formula	space group	functional	net spin moment [μ_B/atom]
SnTe$_{3}$Th	No. 62	r2SCAN+rVV10	0.00